First-principles data

Crystal; Symmetry; Method; Result
zinc-blende AlP; F-43m; DFT (r2SCAN); "mean onsite force constant of the aluminum atoms 180 N/m; mean onsite force constant of the phosphorus atoms 199 N/m"
Zn3In2F8; No. 12; r2SCAN+rVV10; "mean onsite force constant of the zinc atoms 184 N/m; mean onsite force constant of the indium atoms 52 N/m; mean onsite force constant of the fluorine atoms 92 N/m"
La2Co2O5; No. 62; r2SCAN+U; "mean onsite force constant of the lanthanum atoms 171 N/m; mean onsite force constant of the cobalt atoms 195 N/m; mean onsite force constant of the oxygen atoms 140 N/m"
neodymium sulfate; No. 15; DFT (r2SCAN); "mean onsite force constant of the neodymium atoms 206 N/m; mean onsite force constant of the sulfur atoms 1254 N/m; mean onsite force constant of the oxygen atoms 369 N/m"